Calculated properties

We ran MACE-MPA-0 (machine-learned potential) on a substitutional Ta impurity at the Nb site (site 1 of 2) in NbC (columbium carbide) (space group P63/mmc, no. 194) (substituted fraction x = 1/24) and found that its substitution energy is -0.1 eV.
When the neutral Ge vacancy (site 2 of 2) in ordered Sn0.25Ge0.75Se2 (space group C2, no. 5) (36-atom supercell, elemental reference states) is calculated with PBEsol, the E_form is 2.0 eV.
We ran PBEsol+DMFT on Pd9V2Y (space group P4/mmm, no. 123) and found that its largest persistent d-electron local moment in the paramagnet is 1.625 Bohr magnetons and its largest instantaneous d-electron local moment is 2.403 Bohr magnetons.
When a thin film exposing the (11-20) face of CaIrLa2 (with a thickness of about 8 Å, orientation given in the ordered crystal's own axes) is calculated with HSE06, the E_vac − EF is 2.8 eV.
We ran r2SCAN on neutral O in an interstitial position in BaIr2 (space group P4332, no. 212) (Ir-rich environment, 24 atoms per supercell) and found that its E_form is -1.9 eV.
When Co3Mn4Ni (space group P4/mmm, no. 123) is calculated with MACE-MPA-0 (machine-learned potential), the K0 is 170 GPa.
We ran r2SCAN on the neutral Mo vacancy (site 2 of 2) in Mo2Ta3 (space group P4/mmm, no. 123) (40 atoms per supercell) and found that its electronic density of states near the Fermi level (within about 0.4 eV) is 0.876 states/eV per atom.
When the (010) surface plane of BaBr2HgO2Pb (space group Cm, no. 8) (4.1 Å thick film) is calculated with r2SCAN, the surface energy per unit area is 0.3 J/m^2.
We ran HSE06 on the (001) surface plane of CuFe2Pd6 (space group Fmmm, no. 69) (11.6 Å thick film) (remark: doubtful: it includes the strain energy of another functional's geometry) and found that its surface energy per unit area is 1.6 J/m^2.
When a substitutional Lu impurity at the Mg site in AlB2-type magnesium diboride (space group P6/mmm, no. 191) (substituted fraction x = 1/24) is calculated with r2SCAN, the substitution energy is -1.7 eV.
When Rh2PdSn (space group I4/mmm) is calculated with r2SCAN, the heat of formation is -0.3 eV per atom.
We ran AM05 on a substitutional Sb impurity at the Nb site in layered lithium niobite (substituted fraction x = 1/8) (remark: doubtful: it includes the strain energy of another functional's geometry) and found that its substitution energy is 6.4 eV.